{"compound": "Ca2Zn3Ge", "space_group": "Pmc21", "method": "r2SCAN meta-GGA", "plasma frequency [eV]": 3.42, "rms Fermi velocity [×10⁵ m/s]": 5.38, "resistivity times mean free path [×10⁻¹⁶ Ω m²]": 24.1, "lowest plasma frequency [eV]": 2.47, "highest plasma frequency [eV]": 4.34, "resistivity times mean free path along best axis [×10⁻¹⁶ Ω m²]": 14.9}